CuAl [Pmma], (101) surface, ending in Al over Cu; r²SCAN; average surface stress (f<sub>xx</sub> + f<sub>yy</sub>)/2 (positive in tension): 2.3 N/m
TaMoN [P4/nmm], (100) surface, ending in half a plane of TaMoN over TaMoN; r²SCAN; average surface stress (f<sub>xx</sub> + f<sub>yy</sub>)/2 (positive in tension): 3.3 N/m